First-principles data

According to HSE06, the neutral point defect Se_S (site 1 of 9) in a sheet of ordered W0.4Mo0.6S1.8Se0.2 (supercell of 30 atoms) has a vertical height h between the lowest and highest atoms of 3.345 Å, an average outward movement of the atoms coordinating the defect site of 0.001 Å and a maximum host-atom displacement of 0.048 Å.
According to HSE06, the point defect Ni_Li in a sheet of LiH2N (8.33% Ni doping) has a vertical height h between the lowest and highest atoms of 4.255 Å, an average of the 10 shortest interatomic distances from the doping site of 2.514 Å and a per-atom area change ΔA/A0 of 0.998 %.
At the r2SCAN level, the neutral point defect Te_Se in a sheet of Sb2SeTe2 (supercell of 20 atoms) shows a vertical height h between the lowest and highest atoms of 7.574 Å, an average outward movement of the atoms coordinating the defect site of 0.020 Å and a maximum host-atom displacement of 0.166 Å.
At the PBEsol level, a (110)-oriented film of Cs2RbScF6 (thickness: approx. 13 Å, indexing: ordered cell, substitution: H for outermost F) shows a vertical height h between the lowest and highest atoms of 12.07 Å and a substituent–host nearest-neighbor distance in the film of 1.967 Å.
At the r2SCAN level, the point defect As_Se (site 3 of 10) in a sheet of Hf2Sn2PtSe10 (5% As doping) shows a vertical height h between the lowest and highest atoms of 3.491 Å, an average of the 3 shortest interatomic distances from the doping site of 2.723 Å and a per-atom area change ΔA/A0 of -0.579 %.
At the r2SCAN level, the point defect S_Te (next to 1 Ge and 2 Sb) in a sheet of GeSbTe3 (8.33% S doping) shows a vertical height h between the lowest and highest atoms of 7.369 Å, an average of the 3 shortest interatomic distances from the doping site of 2.621 Å and a per-atom area change ΔA/A0 of -1.285 %.
At the PBEsol level, a neutral Ag vacancy in a sheet of Ag2RuBr6 (36-atom cell) shows a vertical height h between the lowest and highest atoms of 2.883 Å, an average outward movement of the atoms coordinating the defect site of 0.021 Å and a maximum host-atom displacement of 0.058 Å.
According to r2SCAN, the neutral point defect V_Te in a sheet of InTe (supercell of 36 atoms) has a vertical height h between the lowest and highest atoms of 5.654 Å, an average outward movement of the atoms coordinating the defect site of -0.382 Å and a maximum host-atom displacement of 0.430 Å.
At the r2SCAN+rVV10 level, a freestanding sheet of orthorhombic CoC4N2H4Cl2 in #65 (2 layers thick) shows a vertical height h between the lowest and highest atoms of 10.15 Å and an avg. interlayer spacing of 6.019 Å.
According to r2SCAN, the neutral point defect V_Hf in a sheet of HfPtSe2Te2 (supercell of 36 atoms) has a vertical height h between the lowest and highest atoms of 3.484 Å, an average outward movement of the atoms coordinating the defect site of -0.144 Å and a maximum host-atom displacement of 1.095 Å.
According to HSE06, the point defect S_Se (3-fold site) in a sheet of Bi2Se2Te (12.5% S doping) has a vertical height h between the lowest and highest atoms of 7.095 Å, an average of the 3 shortest interatomic distances from the doping site of 2.740 Å and a per-atom area change ΔA/A0 of -0.590 %.
According to HSE06, the neutral point defect V_Se (site 2 of 3) in a sheet of HfSnSSe3 (supercell of 24 atoms) has a vertical height h between the lowest and highest atoms of 3.653 Å, an average outward movement of the atoms coordinating the defect site of 0.195 Å and a maximum host-atom displacement of 0.688 Å.
At the r2SCAN level, a neutral S vacancy (next to 3 Mo) in a sheet of Ta2WMo2S10 (30-atom cell) shows a vertical height h between the lowest and highest atoms of 3.210 Å, an average outward movement of the atoms coordinating the defect site of -0.010 Å and a maximum host-atom displacement of 0.116 Å.
At the r2SCAN level, the neutral point defect V_Se (next to 3 Sn) in a sheet of TaSn2Se6 (supercell of 27 atoms) shows a vertical height h between the lowest and highest atoms of 3.498 Å, an average outward movement of the atoms coordinating the defect site of 0.050 Å and a maximum host-atom displacement of 0.541 Å.
At the HSE06 level, the neutral point defect As_Sb in a sheet of SbAsO3 (supercell of 30 atoms) shows a vertical height h between the lowest and highest atoms of 4.106 Å, an average outward movement of the atoms coordinating the defect site of -0.084 Å and a maximum host-atom displacement of 0.137 Å.
At the r2SCAN level, a neutral Hf-on-Te antisite (next to 1 Hf and 2 Zr) in a sheet of HfZrS2Te2 (36-atom cell) shows a vertical height h between the lowest and highest atoms of 4.042 Å, an average outward movement of the atoms coordinating the defect site of 0.222 Å and a maximum host-atom displacement of 0.836 Å.